formula  space group  theory  correction by diffusion Monte Carlo to the cohesive energy [eV per atom]
rhombohedral Ba3NaO6Sb  R-3c  diffusion Monte Carlo on cohesion (with LDA's fixed nodes, against r2SCAN)  -0.03
orthorhombic MgSiN2  Pna21  diffusion Monte Carlo on cohesion (with LDA's fixed nodes, against r2SCAN)  0.02
paratellurite (O2Te)  -  diffusion Monte Carlo on cohesion (with LDA's fixed nodes, against r2SCAN)  -0.22
rhombohedral F6Te  R-3  diffusion Monte Carlo on cohesion (with LDA's fixed nodes, against r2SCAN+rVV10)  -0.32